Computed values

Within rev-vdW-DF2//r²SCAN+rVV10, the reaction N-H* + SiHCl3 → N-SiHCl2* + HCl on amorphous Si3N4 film surface with NH2 and NH site densities of 4.3 and 4.3 nm⁻², respectively (surface cell area 1.16 nm²) (remark: r2SCAN+rVV10 missed its lab check on barriers; its edge-sharing tetrahedra may be unusually reactive; one patch of a glass that a learned potential made; the slab has a lower form) is found to have a transition-state energy referenced to the reactants at infinite separation of -0.33 eV. Within transition-state theory on ωB97M-V//r²SCAN+rVV10, the reaction O-H* + SiCl4 → O-SiCl3* + HCl (first ligand exchange) on amorphous SiO2 with 4.1 OH per nm² (1.45 nm² cell) (remark: r2SCAN+rVV10 missed its lab check on barriers; one patch of a glass that a learned potential made) is found to have a log10 of the rate in s⁻¹ per unoccupied site for gas-phase reactant at 1 Torr crossing the barrier at 100 °C of -7.6, a log10 of the rate in s⁻¹ per unoccupied site for gas-phase reactant at 1 Torr crossing the barrier at 200 °C of -6.0, a log10 of the rate in s⁻¹ per unoccupied site for gas-phase reactant at 1 Torr crossing the barrier at 300 °C of -4.9, a log10 of the rate in s⁻¹ per unoccupied site for gas-phase reactant at 1 Torr crossing the barrier at 400 °C of -4.1, a log₁₀ of the first-order rate constant for reaction from the adsorbed state, in s⁻¹, at 100 °C of -4.7 and a log₁₀ of the first-order rate constant for reaction from the adsorbed state, in s⁻¹, at 200 °C of -1.4. An In atom (bonded to 5 O; 3.65 Å from the defect) at an O vacancy holding two H (charge 0; as two H on metals; the missing O was bonded to 2 Ga and 2 Zn; nearest metals Ga at 1.8 Å, Zn at 2.1 Å, Ga at 2.7 Å, Zn at 2.7 Å and Zn at 3.6 Å) in low-density amorphous InGaZnO4 (5.24 g/cm³) was studied in HSE06 on r²SCAN geometries (remark: such values missed their lab check, which had only other elements; a learned potential made the glass; includes a lasting rearrangement of the glass), where its indium-115 quadrupolar coupling C_Q equals 180 MHz. Within DFT (LDA), RP-phase Ba3Ti2O7 (stress-free, space group Fmm2, the ideal Ruddlesden-Popper cell's axes a ≤ b) (remark: not checked against measurements; functionals disagree on how polar it is; the cell is polar, so this may be a frozen ferroelectric's response) is found to have a P_ion (formal charges) of 6.0 μC/cm2. A Ga atom (neighbours O at 1.82, 1.83, 1.85 and 1.91 Å; nearest metal Ga at 2.91 Å; 2.4 Å from the defect) at interstitial H (charge +1; as a hydroxyl; nearest metals Ga at 2.4 Å, Ga at 2.6 Å, In at 2.8 Å, Zn at 3.1 Å and In at 3.3 Å) in a-In–Ga–Zn–O with cation ratio In:Ga:Zn = 1:1:2 was studied in r²SCAN ΔSCF (remark: not checked against measurements; a learned potential made the glass; without the cell's charged background, about 0.2 eV higher per unit of positive charge), where its ΔEB(Ga 2p) with respect to the pristine-film Ga average equals 0.26 eV. An N atom (bonded to 2 C and Zr, and to Ru of the surface) of intact adsorbed ZrCp(NMe2)3 on Ru(0001), with a quarter layer of O in hcp hollows (2×2) (coverage 0.99 per nm²) was studied in r²SCAN+rVV10, where its shortest N–C bond equals 1.46 angstrom, its distance from N to its farthest bonded C neighbor equals 1.47 angstrom, its nitrogen–zirconium bond length equals 2.40 angstrom, its r(N_ads–Ru_surf) equals 2.22 angstrom and its height above the topmost non-hydrogen atom of the adsorbate-free surface equals 1.3 angstrom. Substitutional Sc on the Ga sublattice at an anti-phase boundary on (110) in GaSb [F-43m, no. 216] (net charge 0 e) was studied in r²SCAN (VASP), where its Q_Bader(Sc), site nearest the fault plane equals 1.5 e, its d_min(Sc–Ga) at the site closest to the fault plane equals 2.660 angstrom, its off-site shift Δr(Sc) at the site closest to the fault equals 0.17 angstrom, its scandium Bader net charge away from the fault (bulk-like site) equals 1.5 e, its minimum Sc–Sb distance far from the fault plane equals 2.812 angstrom and its off-center displacement of Sc far from the fault equals 0.01 angstrom. one Sb atom on a free-standing pristine PtSe2 monolayer with the octahedral 1T structure (as-landed position, N_sheet = 48 with PBC) was studied in r²SCAN+rVV10, where its E_HOMO − E_vac (atom side) equals -5.22 eV and its E_LUMO vs. vacuum level on the side with the atom equals -4.72 eV. Within HSE06 on r²SCAN geometries, an O atom (bonded to 3 Ga at 1.85 to 2.17 Å) in amorphous Ga2O3 (a-Ga2O3) (pristine, quenched model 4) (remark: such values missed their lab check; a learned potential made the glass) is found to have a C_Q(¹⁷O) of 5.79 MHz. Within RPBE-D3//r²SCAN+rVV10, bare m-HfO2(001) with adsorbed H2S (coverage 0.95 per nm², reacted: split into SH (on Hf) and H (on O), 1 S-H bond opened) (remark: not checked against measurements; the surface is metastable, as it has a lower form; other products may be lower) is found to have a reactive adsorption energy relative to the gas-phase molecule (negative = exothermic) of -1.86 eV. Within rev-vdW-DF2, AlH2(Me-amd) on Al/Co-terminated CoAl(110) (Me-amd: N,N'-dimethylacetamidinate) is found to have a r(C–C) within the adsorbate of 1.50 angstrom and a r(Al–H) within the adsorbate of 1.95 angstrom. Within HSE06+D3(BJ), V_O near the interface of amorphous HfO2 deposited on monolayer WS2 (4.2 Å from interface 1 in a-HfO2, coordinated by 3 Hf) (remark: one site in one model) is found to have a net spin magnetic moment in charge state 0 of 0.00 μ_B and a shortest Hf···Hf separation across the vacancy, charge state 0 of 3.42 angstrom. Within a collision-limit estimate on CCSD(T)//PBE0-D3(BJ), the gas-phase reaction Zn(NEt2)2 → Zn(NEt2) + NEt2 (remark: not checked against measurements) is found to have a log₁₀ of the upper-bound high-pressure-limit rate coefficient in s⁻¹ at 200 °C of -15.5, a log₁₀ of the upper-bound high-pressure-limit rate coefficient in s⁻¹ at 300 °C of -9.2 and a log₁₀ of the upper-bound high-pressure-limit rate coefficient in s⁻¹ at 400 °C of -4.8. The recoil ejection of SiCl from the surface of Si(100)-(2×1):H surface (one H per dimer atom) after substitution of Cl for H at 5.1 sites/nm² (COM kick to SiCl along the outward normal, 3 Si-Si bonds to slab, group's Si at depth 1.93 Å from topmost atom, A_cell = 1.18 nm², T = 0 K) was studied in PBEsol on r²SCAN geometries (remark: the same calculation in r2SCAN missed its lab check on differences between elements' cohesive energies), where its ΔE for removal of neutral SiCl to infinity (all atoms frozen) equals 6.19 eV. A Zn atom (bonded to 5 O; 3.23 Å from the defect) at interstitial H (charge -1; as H on metal; nearest metals Zn at 1.7 Å, In at 1.8 Å, Ga at 2.8 Å, In at 3.2 Å and Zn at 3.2 Å) in a-In–Ga–Zn–O with cation ratio In:Ga:Zn = 1:3:2 was studied in DFT-r2SCAN (remark: such values missed their lab check; a learned potential made the glass; the structure isn't a minimum in HSE06; usually not the lowest form at this charge), where its ⁶⁷Zn quadrupolar coupling constant C_Q equals -16.0 MHz and its quadrupolar asymmetry equals 0.48. Zn-substituted wurtzite AlN, 18.8% on cation sites, with 6.25% of N sites vacant to compensate (σ = 0, single SQS configuration, Al39Zn9N45) was studied in r²SCAN+rVV10, where its ε11^S (static, ⊥ c) equals 7.97 and its εzz (static, z ∥ c) at constant strain equals 9.74.